{"compound": "Mg2CoWO6", "space_group": "P21/c, no. 14", "method": "r2SCAN+U", "single-crystal elastic constant C11 [GPa]": 261, "single-crystal elastic constant C12 [GPa]": 116, "single-crystal elastic constant C13 [GPa]": 97.1, "single-crystal elastic constant C22 [GPa]": 342, "single-crystal elastic constant C23 [GPa]": 120, "single-crystal elastic constant C33 [GPa]": 193}
{"compound": "CaZn2Al6", "space_group": "P4/mmm, no. 123", "method": "r2SCAN", "Ca 3d partial density of states at the Fermi level per eV per Ca atom": 0.42, "Zn 3d partial density of states at the Fermi level per eV per Zn atom": 0.010, "Al 3p partial density of states at the Fermi level per eV per Al atom": 0.30}
{"compound": "V3S4", "space_group": "P63/m, no. 176", "method": "r2SCAN", "Weiss constant θ [K]": -637}
{"compound": "W2GaSi3", "space_group": "P4mm", "method": "r2SCAN", "imaginary part of the dielectric constant due to interband transitions at 0.5 eV": 30, "imaginary part of the dielectric constant due to interband transitions at 0.75 eV": 15, "imaginary part of the dielectric constant due to interband transitions at 1 eV": 13, "imaginary part of the dielectric constant due to interband transitions at 1.25 eV": 9.8, "imaginary part of the dielectric constant due to interband transitions at 1.5 eV": 7.7, "imaginary part of the dielectric constant due to interband transitions at 2 eV": 7.7}